Computed values

compound  system  functional  Ge Hirshfeld charge [e]  least positive fluorine partial atomic charge (Hirshfeld) [e]  most positive F net atomic charge by Hirshfeld partitioning [e]  Hirshfeld Nα − Nβ for the Ge atom  Hirshfeld spin density on each fluorine atom
gaseous GeF4(OMe2)⁺  doublet, in loosely held pieces, cation of: (dimethyl ether)tetrafluorogermanium  ωB97X-D3(BJ)  0.80  -0.20  -0.16  0.00  0.00